| Compound | Symmetry | System | Theory | Remark | Result |
|---|---|---|---|---|---|
| perovskite Mn2CrSbO6 | - | neutral Mn monovacancy, 40-atom cell | HSE06 hybrid DFT | not the ground state; doubtful | calculated widest gap near the Fermi level 1.541 eV |
| Ge13Si3 | R3m | Bi substituting for Ge (site 9 of 13), 1 in 39 | HSE06 hybrid DFT | - | calculated widest gap near the Fermi level 0.715 eV; calculated gap between filled and empty levels 0.000 eV |
| SnHfGe2O8 | C2/m | - | r2SCAN meta-GGA | - | calculated widest gap near the Fermi level 2.592 eV; calculated gap between filled and empty levels 2.592 eV |
| Zn2HgSSe2 | Pm | - | r2SCAN+rVV10 | - | calculated widest gap near the Fermi level 0.722 eV; calculated gap between filled and empty levels 0.722 eV |